DFT results

bismuth oxysulfide (Pnnm, No. 58), (001) facet, 5.7 Å film; DFT-r2SCAN; surface energy 0.87 J/m²
Ni3Sn-type AlLa3, (0001) facet, 8.1 Å film; TM; theoretical band gap 0.00 eV; vs experimental value: bulk AlLa3 (P63/mmc): band gap = 0 eV (a metal, no gap)
In2Ga3Al2Sb7 (Imm2), neutral Ga vacancy (site 3 of 3), 28-atom cell, from the pure elements; DFT (LDA); formation energy 2.31 eV
Cu2SiS3 (Cmc21), Cd substituting for Cu, 1 in 12; DFT-PBEsol; net spin moment of the cell 0.920 μB; largest spin moment on one atom 0.158 μB
α-vanadium(V) oxide (Pmmn, No. 59), (100) facet, 7.1 Å film; DFT-r2SCAN; electron affinity 5.69 eV; vs experimental value: V2O5 (Pmmn): electron affinity = 6.46 eV
MgTl2SiSe4 (I-42m); DFT-r2SCAN; electron effective mass 0.31 electron masses
Sn4CdTe5 (I4, No. 79), (110) facet, 7.0 Å film; TASK; ionization energy 4.33 eV
Pt3Nb2S8Se2 (P-3m1, No. 164), neutral vacant platinum site (VPt) (next to 6 Se), 45-atom cell, from the pure elements; DFT (LDA) (remark: doubtful: it includes the strain energy of another functional's geometry); formation energy 2.85 eV
AlCoTi (Cmcm, No. 63); DFT-HSE06; theoretical band gap 0.00 eV
Cs2As2P (Fmmm, No. 69); rSCAN; theoretical band gap 0.77 eV
MnSr2TeO6 (I4/m, No. 87), (100) facet, 11.2 Å film; HISS (remark: not the ground state); electron affinity 4.35 eV
GeBiTe3 (P-1, No. 2), neutral vacant tellurium site (VTe) (3-fold site), 30-atom cell, from the pure elements; DFT-HSE06 (remark: doubtful: it includes the strain energy of another functional's geometry); formation energy 0.11 eV